ZnInGaO<sub>4</sub> (R3m, rhombohedral), Sn dopant on an In site, ordered model, charge +1 / HSE06 (partly with r2SCAN force constants) + T-matrix (remark: not checked against measurements; the defect's scattering is probably a little low; a charged defect's resonance can depend on the cell's size; the real, disordered material conducts heat much less well) / lowest phonon resonance frequency (sharp or broad resonance) in the scattering phase shifts: 3.2 THz
cubic diamond (C), substitutional I atom, charge +2, 1 unpaired electron / r2SCAN + T-matrix (remark: not checked against measurements; leaves out scattering by the defect's spin or reorientation) / lowest phonon resonance frequency (sharp or broad resonance) in the scattering phase shifts: 4.9 THz
monoclinic HfO<sub>2</sub>, La dopant on a Hf site, charge -1 / PBEsol (partly with r2SCAN force constants) + T-matrix (remark: not checked against measurements; the defect's scattering is probably a little low; a charged defect's resonance can depend on the cell's size; the host's anharmonic force constants fit less well than usual) / lowest phonon resonance frequency (sharp or broad resonance) in the scattering phase shifts: 6.6 THz
cubic GaAs, Zn interstitial, charge +1, 1 unpaired electron / PBEsol (partly with r2SCAN force constants) + T-matrix (remark: not checked against measurements; the defect's scattering is probably a little low; a charged defect's resonance can depend on the cell's size; leaves out scattering by the defect's spin or reorientation; from a small supercell, whose images affect the defect strongly) / lowest phonon resonance frequency (sharp or broad resonance) in the scattering phase shifts: 3.6 THz
cubic InP (F-43m, cubic), Ge dopant on an In site, charge +1 / r2SCAN + T-matrix (remark: not checked against measurements; the defect's scattering is probably a little low; a charged defect's resonance can depend on the cell's size) / lowest phonon resonance frequency (sharp or broad resonance) in the scattering phase shifts: 2.9 THz
α-Al<sub>2</sub>O<sub>3</sub>, Au dopant on an Al site, charge +2 / r2SCAN + T-matrix (remark: not checked against measurements; the defect's scattering is probably a little low; a charged defect's resonance can depend on the cell's size) / lowest phonon resonance frequency (sharp or broad resonance) in the scattering phase shifts: 4.5 THz
β-Si<sub>3</sub>N<sub>4</sub> (P6<sub>3</sub>/m, hexagonal), B dopant on a N site, 2c (on the threefold axis) N site, neutral, B relaxed off the site / PBEsol (partly with r2SCAN force constants) + T-matrix (remark: not checked against measurements; this method makes the pure crystal's conductivity far too high) / lowest phonon resonance frequency (sharp or broad resonance) in the scattering phase shifts: 5.2 THz
wurtzite AlN (P63mc), Co on Al's site, charge -1, 3 unpaired electrons / HSE06 (partly with r2SCAN force constants) + T-matrix (remark: not checked against measurements; the defect's scattering is probably a little low; a charged defect's resonance can depend on the cell's size; leaves out scattering by the defect's spin or reorientation) / lowest phonon resonance frequency (sharp or broad resonance) in the scattering phase shifts: 5.0 THz